[r2SCAN+rVV10 and r2SCAN] TiP2Se6 (R3): elastic constant (C15) = 2.4 GPa
[DFT-r2SCAN] B20 RuSi: elastic constant (C11) = 325 GPa, elastic constant (C12) = 172 GPa, elastic constant (C44) = 148 GPa
[DFT-r2SCAN] Y3Bi5O12 (I-43m): elastic constant (C11) = 140 GPa, elastic constant (C12) = 34.9 GPa, elastic constant (C44) = 36.4 GPa
[r2SCAN+U and HSE06] CaInVF6 (P312): elastic constant (C11) = 65.8 GPa, elastic constant (C12) = 47.3 GPa, elastic constant (C13) = 23.2 GPa, elastic constant (C33) = 27.2 GPa, elastic constant (C44) = 9.6 GPa, elastic constant (C15) = 3.1 GPa
[DFT-r2SCAN] Zn3BeO4 (Pmn21): elastic constant (C11) = 243 GPa, elastic constant (C12) = 130 GPa, elastic constant (C13) = 114 GPa, elastic constant (C22) = 249 GPa, elastic constant (C23) = 115 GPa, elastic constant (C33) = 284 GPa
[DFT-r2SCAN] LaYO2(O2) (Cm): elastic constant (C11) = 198 GPa, elastic constant (C12) = 128 GPa, elastic constant (C13) = 97.3 GPa, elastic constant (C22) = 212 GPa, elastic constant (C23) = 108 GPa, elastic constant (C33) = 202 GPa
[DFT-r2SCAN] CaAsP (C2): elastic constant (C46) = -5.2 GPa
[DFT-r2SCAN] NaZnSiO3(OH) (P212121): elastic constant (C44) = 32.4 GPa, elastic constant (C55) = 35.7 GPa, elastic constant (C66) = 26.6 GPa
[r2SCAN+U and HSE06] melilite-type Ba2MnSi2O7: elastic constant (C11) = 139 GPa, elastic constant (C12) = 74.8 GPa, elastic constant (C13) = 61.2 GPa, elastic constant (C33) = 125 GPa, elastic constant (C44) = 39.9 GPa, elastic constant (C66) = 42.8 GPa
[r2SCAN+rVV10 and HSE06] ZnMnTeSe (R3m): elastic constant (C11) = 86.6 GPa, elastic constant (C12) = 41.3 GPa, elastic constant (C13) = 34.5 GPa, elastic constant (C33) = 84.0 GPa, elastic constant (C44) = 15.9 GPa, elastic constant (C14) = -6.6 GPa
[DFT-r2SCAN] InGaN2 (I-42d): elastic constant (C11) = 231 GPa, elastic constant (C12) = 136 GPa, elastic constant (C13) = 137 GPa, elastic constant (C33) = 215 GPa, elastic constant (C44) = 117 GPa, elastic constant (C66) = 113 GPa
[r2SCAN+U and HSE06] MgCr2O6 (Amm2): elastic constant (C11) = 210 GPa, elastic constant (C12) = 31.8 GPa, elastic constant (C13) = 24.2 GPa, elastic constant (C22) = 141 GPa, elastic constant (C23) = 48.2 GPa, elastic constant (C33) = 80.4 GPa